{"formula": "SnS-type monolayer of GeS at the transition state of uniform polarization reversal", "case": "doped by two symmetric gates, carriers at 300 K, atoms held fixed", "xc": "r²SCAN+rVV10", "remark": "not checked against measurements", "electronic free energy relative to its polar form with 10×10¹³ holes per cm² [meV per 4-atom cell]": 560.21, "electronic free energy relative to its polar form with 3×10¹³ holes per cm² [meV per 4-atom cell]": 585.57, "electronic free energy relative to its polar form with 1×10¹³ holes per cm² [meV per 4-atom cell]": 593.32, "electronic free energy relative to its polar form with no carriers [meV per 4-atom cell]": 597.32, "electronic free energy relative to its polar form with 1×10¹³ electrons per cm² [meV per 4-atom cell]": 576.62, "electronic free energy relative to its polar form with 3×10¹³ electrons per cm² [meV per 4-atom cell]": 537.68}